Formula  Case  Method  Remark  Result
Ag_W in free-standing monolayer 2H-WS₂  -  dielectric-dependent range-separated hybrid r2SCAN  such values missed their lab check  donor level (+/0) above Ev 0.76 eV; donor ionization energy (+/0) 2.16 eV; ε(+1/0) − E_vac -5.67 eV; acceptor ionization energy (0/-) 1.83 eV; acceptor level (0/-) below Ec 1.10 eV; ε(0/-1) − E_vac -4.60 eV
a single N adatom on Pt(111)  -  transition-state theory on RPBE with r2SCAN+rVV10's prefactor  the same calculation in r2SCAN+rVV10 missed its lab check on barriers  hopping rate per path in the easiest direction at 25 °C 1.8 s⁻¹; hopping rate per path in the easiest direction at 100 °C 660 s⁻¹; hopping rate per path in the easiest direction at 250 °C 550000 s⁻¹; hopping rate per path in the easiest direction at 400 °C 2.3e+07 s⁻¹
near-interface Si DB (back bonds to 2 Si + 1 O) in HfO₂/SiO₂/Si(001) model 2  0.5 Å into the Si from interface 1, the upper (001) face of Si against SiO2, total charge 0, reaction: Si• + H2 → Si-H + H  r2SCAN+rVV10  one path at one site in one model; the released atom ends up bonded, not free; the same calculation in HSE06 missed its lab check  formation energy of the initial state from the neutral dangling bond and gas-phase H₂ -0.13 eV; TS energy referenced to the separated reactants, neutral dangling bond and gas-phase H₂ 0.65 eV; formation energy of the final state from the neutral dangling bond and gas-phase H₂ -1.13 eV; reaction energy ΔEr with non-interacting reactants and non-interacting products 0.99 eV
D513 Cu2Al3(11-20) roughened by a half-monolayer strip of its own atoms between two straight steps  steps about 14.2 Å apart, 142 Å² surface cell  PBEsol + Boltzmann transport  the same calculation in r2SCAN missed its lab check on pure metals  surface diffuseness 1 − p (0 = fully specular) 0.594; resistivity size-effect coefficient per surface, Δρ × t, thick-film limit, average over current directions 15.99 μΩ cm nm; size-effect resistivity increase × thickness for one surface (thick film, J ∥ [0001], J ∥ steps) 18.72 μΩ cm nm; size-effect resistivity increase × thickness for one surface (thick film, J ∥ [11̄00], J ⊥ steps) 13.25 μΩ cm nm